| Formula | Space group | Method | Strain at the best match to Si(001) that keeps its symmetry [%] | Smallest cell that fits Si(001) within 2% [Å²] | Strain at the best simple match to Si(001) that keeps its symmetry [%] | Strain at the best simple match to Si(001) [%] |
|---|---|---|---|---|---|---|
| BeGa2SnP4 | #121 | DFT (r2SCAN) | 0.3 | 30 | 0.3 | 0.3 |